DFT results

CsInI2 (space group R-3m), temperature: 600, bands: hse06, carriers: electrons, doping: 19
functional: strained cells' stresses (r2SCAN+rVV10)
longitudinal modulus CL as entered in AMSET: 21 GPa

HfAu2Zn (space group Fm-3m, #225)
functional: r2SCAN
ρ_calc: 15.16 g/cm3
decomposition energy ΔEd (compound minus competing phases): 10 meV/atom
cohesive energy of the solid: 4.13 eV per atom
DOS at EF: 0.38 per eV per atom